Ti2NbC2Si in No. 187 was studied in GGA-PBEsol, where its phonon-limited resistivity at 300 K equals 46.7 μΩ cm.

Ti3VC2P2 in No. 156 was studied in GGA-PBEsol, where its phonon-limited resistivity at 300 K equals 53.7 μΩ cm.

the Ti-Nb-Cu compound Ti2NbCu6 in No. 191 was studied in r²SCAN, where its phonon-limited resistivity at 300 K equals 20.1 μΩ cm.

PdNiSi in P42/mmc was studied in r²SCAN, where its phonon-limited resistivity at 300 K equals 6.7 μΩ cm.

Within r²SCAN, the La-Pt-Ga compound LaPt2Ga in No. 166 is found to have a phonon-limited resistivity at 300 K of 21.2 μΩ cm.

MgSc2O in R-3m was studied in r²SCAN, where its phonon-limited resistivity at 300 K equals 49.4 μΩ cm.

Within r²SCAN, PtTiGeSi in No. 31 is found to have a phonon-limited resistivity at 300 K of 58.1 μΩ cm.

vanadium molybdenum silicide (VMoSi2) in No. 25 was studied in GGA-PBEsol, where its phonon-limited resistivity at 300 K equals 20.1 μΩ cm.

ZrVAl2 in P4/mmm was studied in GGA-PBEsol, where its phonon-limited resistivity at 300 K equals 29.1 μΩ cm.

Ti6RuAlC4 in P-6m2 was studied in GGA-PBEsol, where its phonon-limited resistivity at 300 K equals 31.9 μΩ cm.

titanium arsenide (TiAs) in No. 194 (+1.5% uniaxial strain along [11-20]) was studied in GGA-PBEsol, where its phonon-limited resistivity at 300 K equals 34.0 μΩ cm.

Within r²SCAN, C15 ZrCo2 in Fd-3m (+1.6% uniaxial strain along [001]) is found to have a phonon-limited resistivity at 300 K of 47.6 μΩ cm.

the Li-Ga compound Li5Ga4 in No. 164 was studied in r²SCAN, where its phonon-limited resistivity at 300 K equals 12.4 μΩ cm.

Within GGA-PBEsol, the Ba-Pt-Al compound BaPtAl6 in No. 123 is found to have a phonon-limited resistivity at 300 K of 14.3 μΩ cm.

Within r²SCAN, the Sr-Cu-Ag compound SrCu3Ag2 in No. 191 is found to have a phonon-limited resistivity at 300 K of 10.4 μΩ cm.

SrPd4In in F-43m was studied in GGA-PBEsol, where its phonon-limited resistivity at 300 K equals 30.0 μΩ cm.

HfTi2CuAu2Al3 in No. 38 was studied in GGA-PBEsol (remark: doubtful), where its phonon-limited resistivity at 300 K equals 137.5 μΩ cm.

Within GGA-PBEsol, zirconium indium boride (Zr3InB) in No. 221 (remark: doubtful: two programs disagree under PBEsol) is found to have a phonon-limited resistivity at 300 K of 80.9 μΩ cm.

niobium tungsten vanadium carbide (Nb2W2VC5) in No. 156 was studied in r²SCAN, where its phonon-limited resistivity at 300 K equals 77.8 μΩ cm.

Within GGA-PBEsol, strontium platinum phosphide (SrPt3P) in No. 107 (on the lattice of CaPt3P) is found to have a phonon-limited resistivity at 300 K of 39.2 μΩ cm.

Rh4SiP in No. 166 was studied in GGA-PBEsol, where its phonon-limited resistivity at 300 K equals 6.3 μΩ cm.

Within r²SCAN, the Mo-Cu-Al compound MoCu4Al in No. 65 is found to have a phonon-limited resistivity at 300 K of 27.6 μΩ cm.

the La-Ag-Al compound La2AgAl7 in No. 99 was studied in r²SCAN, where its phonon-limited resistivity at 300 K equals 43.9 μΩ cm.

the Ba-La-Zn-Sn compound BaLaZn2Sn2 in No. 164 (on the lattice of BaSrZn2Sn2) was studied in r²SCAN (remark: doubtful), where its phonon-limited resistivity at 300 K equals 124.9 μΩ cm.